* Ra2YMoO6 in Fm-3m, No. 225, -1.5% equibiaxial strain in (001): LDA density of states within about 0.2 eV of the Fermi level 0.345 states/eV per atom
* Na2HgSnS3Te in Cm, on the lattice of Ag2HgSnS3Te: HSE calculated smallest direct gap 1.811 eV
* CaLaSi2 in Amm2, No. 38: r²SCAN resistivity at 300 K 59.9 μΩ cm
* Zr2TaN3 in Immm, No. 71, at the lattice parameters of Zr2VN3: revTPSS density of states within about 0.2 eV of the Fermi level 0.349 states/eV per atom
* LaIrGe3 in I4mm, No. 107: r²SCAN lowest optical phonon at the zone centre (negative if imaginary) 92.76 cm⁻¹
* HfTiZnIn in P4mm, No. 99: rev-vdW-DF2 formation energy -0.16 eV/atom
* CuSbS in Pmn21, No. 31: r²SCAN formation energy -0.15 eV/atom
* Ta5NbC3 in P3m1, No. 156: r²SCAN resistivity at 300 K 15.7 μΩ cm